Computed values

fcc titanium(001), 6.2 Å thick film by MEAM (force field) -> surface energy σ 2.19 J m⁻² [expt.: Ti (P63/mmc): mean surface energy 1.7 J/m²]
titanium monosilicide, film, in (100) orientation,, ~7 Å thick, outermost Ti replaced by Hf by GGA-PBE -> work function Φ 3.74 eV
BiInSe3 (space group C2/m), sheet, 1 layer by r²SCAN+D3(BJ) -> ionization potential 5.96 eV
TiV3O8(010) (space group Immm, No. 71), 9.7 Å thick film by GGA-PBE -> ⟨dNN⟩ 1.847 Å, film thickness (nucleus to nucleus) 9.094 Å, smallest interatomic separation 1.685 Å
CdMgS2 (space group P3m1), neutral Mg vacancy, 36-atom cell by GGA-PBE (remark: doubtful: the moment doesn't fit the electron count, so bands are partly filled on this k-mesh) -> total spin magnetic moment of the cell 1.72 μ_B, max. atomic spin moment ms 0.193 μ_B
ordered Sc0.8In0.2N (space group R-3m, No. 166) by GGA-PBEsol -> enthalpy of formation -1.62 eV atom⁻¹
diamond cubic silicon by HSE03 -> computed largest energy gap near the Fermi level 1.045 eV, computed highest occupied to lowest unoccupied eigenvalue gap 1.045 eV [expt.: band gap 1.11 eV (diamond, 298 K)]
tantalum carbide (space group P6_3mc, No. 186), tantalum-site gallium (site 2 of 2), substitution level 1/16 by GGA-PBEsol (remark: doubtful: it includes the strain energy of another functional's geometry) -> substitutional energy 2.08 eV